Calculated properties

Formula & Space group & Functional & Calculated energy gap including spin-orbit interaction [eV] \\
\hline
Ga1 Ir1 Ni1 & C2/m & r²SCAN & 0.00 \\
Al2 Au7 Sn2 & P$\bar{1}$ & r²SCAN & 0.00 \\
Ca2MgPd3Sb4 & P-4m2 & HSE & 0.00 \\
In3 Mg3 Sn2 & Pmmm & r²SCAN & 0.00 \\
KCuPuCl6 & P-1 & r2SCAN+U+rVV10 & 0.00 \\
Au1 In7 Sr2 & P$\bar{4}$m2 & r²SCAN & 0.00 \\
As2 Au2 La1 & Cmcm & HSE & 0.00 \\
Ba2 In3 Pt2 & C2/m & r²SCAN & 0.00 \\
Cu1 In1 Sn4 & C2/c & r²SCAN & 0.00 \\
TiPdBi & I4/mmm & r²SCAN & 0.00 \\
La5InSe4 & I4/m & HSE & 0.00 \\
Ti4Ta4Mo3 & C2/m & r²SCAN & 0.00 \\
Cd1 H1 La1 Sn1 & P4/nmm & HSE & 0.00 \\
Au3 In2 Sb1 & Cmcm & HSE & 0.00 \\
Ca1 Sn2 Zn1 & P4/mmm & r²SCAN & 0.00 \\
RaY2Mn2O7 & I4/mmm & r2SCAN+U & 0.00 \\
Cs2 I6 V1 & R$\bar{3}$m & r2SCAN+U+rVV10 & 0.00 \\
Cu3 La2 Sn1 & Fmmm & r²SCAN & 0.00 \\
Ag3 Pd4 Sb1 & I4/mmm & HSE & 0.00 \\
Cu2 Mn1 Na2 Te4 & C2/m & r²SCAN & 0.00 \\
Bi2 K1 Na1 O12 Ti4 & Amm2 & HSE & 3.72 \\
Si2 Tc2 Th1 & I4/mmm & r²SCAN & 0.00 \\
C2 Mg1 Sc4 Te1 & P$\bar{6}$m2 & r²SCAN & 0.00 \\
RbPbCu2F8 & I-4 & r²SCAN & 0.00 \\